Calculated properties

Ag3In in P63/mmc, #194, (10-10) face, slab: large
functional: BEEF-vdW, on RPBE's structures
remark: relaxed again to a volume 8% larger than its try's
adsorption energy ΔE_S calculated with the BEEF-vdW functional: -0.52 eV